First-principles data

NH2/NH-terminated β-Si3N4(0001) (6.0 and 6.0 nm⁻², respectively), reaction NH2* + aniline → NHPh* + NH3 (surface group's replacement), simulation box cross-sectional area: 1.50 nm2
functional: r2SCAN+rVV10
change in the cell's outward dipole (after the step, with any gaseous product gone, from the surface before the step): -0.23 e Å

HfSiO4 glass, reaction Si-O + CH3OH → Si-OCH3 + H-O of one molecule with one Si-O bond, attack at the Si of one SiO4 unit, 1.62 Å bond taken as typical, leaving O shared by 2 Si with a bridging angle of 133°
functional: r2SCAN+rVV10
remark: a learned potential made the glass; other bonds change too
zero-point correction to the reaction energy (from the free gas and the empty glass): 0.11 eV